Calculated properties

| Formula | Case | Method | Remark | Initial-state In 1s binding energy relative to the average for indium in the defect-free film [eV] | Change in the atom's initial-state In 1s binding energy on introducing the defect [eV] |
|---|---|---|---|---|---|
| a-InGaZnO₄ (low density, 4.75 g/cc) | In atom (with a share of the trapped electrons; neighbours O at 2.07, 2.30 and 2.31 Å; nearest metal In at 2.80 Å; 1.41 Å from the defect) at an O vacancy holding one H (charge -1; as H on metal; the missing O was bonded to 2 In and 1 Zn; nearest metals In at 1.4 Å, In at 2.4 Å, Zn at 2.6 Å, Ga at 3.1 Å and In at 3.7 Å) | DFT (r2SCAN) | not checked against measurements; a learned potential made the glass; metals trap two of the electrons, and in HSE06 such forms are almost never as stable as charge +1; without the cell's charged background, about 0.2 eV higher per unit of positive charge; with the core hole its sign may differ | 0.23 | -0.02 |